Simulation summary

At the r²SCAN level, U2ZrS5 (Pnma) shows an average phonon frequency of 190 cm-1, a ΘD from the first moment of the phonon DOS of 365 K, a width of the widest forbidden frequency range between phonon bands of 9 cm-1, a zero-point energy (ZPE) of 35.4 meV per atom and a specific heat cv at 298 K of 0.253 J/g·K.